Simulation summary

1. rhombohedral Zn₂HfSiO₆ (#146): DFT (PBEsol) enthalpy of mixing ΔH_mix from the R3c end members ZnHfO₃ and ZnSiO₃ -12.54 meV per atom